Simulation summary

NiCo2Si6 in Immm was studied in vdW-DF-cx, where its DOS within ~0.2 eV of E_F equals 0.222 states/eV per atom. a (110)-oriented L10 FeNi surface (3.5 Å thick) was studied in PBEsol, where its DOS within ~0.2 eV of E_F equals 0.986 states/eV per atom, its spin polarization near the Fermi level equals -65.30 % and its highest spin magnetic moment among all atomic sites equals 2.835 Bohr magnetons. a (001)-oriented VTiSi4 surface in P2/c (5.8 Å thick) was studied in LDA, where its DOS within ~0.2 eV of E_F equals 0.647 states/eV per atom. Within LDA, an isolated sheet of zirconium ditelluride (ZrTe2) in P-3m1 (2L) is found to have a DOS within ~0.2 eV of E_F of 0.318 states/eV per atom. A (110) thin film of PbYPS (around 12 Å in thickness, indices relative to the ordered structure's axes) was studied in PBE (remark: doubtful), where its DOS within ~0.2 eV of E_F equals 0.071 states/eV per atom. The (010) surface of TiPtSi2 in Pmc21 (14.0 Å film) was studied in r2SCAN, where its DOS within ~0.2 eV of E_F equals 0.551 states/eV per atom. Within PBEsol+D3(BJ), a (11-20)-oriented AlMg4Sb surface in R-3m (9.4 Å thick) (remark: doubtful) is found to have a DOS within ~0.2 eV of E_F of 0.142 states/eV per atom. Within AM05, a (001)-oriented α-iron surface (5.6 Å thick) is found to have a DOS within ~0.2 eV of E_F of 1.470 states/eV per atom, a spin polarization near the Fermi level of -63.61 % and a highest spin magnetic moment among all atomic sites of 3.034 Bohr magnetons. a (11-20)-oriented In3NiPd surface in P3m1 (6.7 Å thick) was studied in PBE, where its DOS within ~0.2 eV of E_F equals 0.478 states/eV per atom. Within r2SCAN, a (110)-oriented Heusler Ga2IrLi surface (6.4 Å thick) is found to have a DOS within ~0.2 eV of E_F of 0.413 states/eV per atom. a (010)-oriented GeSi4C surface in Imm2 (3.7 Å thick) was studied in PBEsol, where its DOS within ~0.2 eV of E_F equals 0.377 states/eV per atom. Within WC, SrCu2O3 in Cmmm is found to have a DOS within ~0.2 eV of E_F of 0.304 states/eV per atom. Within PBEsol, Cu5Pt in P-3m1 is found to have a DOS within ~0.2 eV of E_F of 0.332 states/eV per atom. a (110)-oriented ZnMn surface in Pm-3m (4.2 Å thick) was studied in LDA, where its DOS within ~0.2 eV of E_F equals 1.446 states/eV per atom, its spin polarization near the Fermi level equals -61.44 % and its highest spin magnetic moment among all atomic sites equals 3.526 Bohr magnetons. a (010)-oriented Sn2AgCo surface in Pmn21 (6.9 Å thick) was studied in PBE, where its DOS within ~0.2 eV of E_F equals 0.906 states/eV per atom. Within PBE, a (11-20)-oriented Na9Ba surface in P-6m2 (7.8 Å thick) is found to have a DOS within ~0.2 eV of E_F of 0.663 states/eV per atom.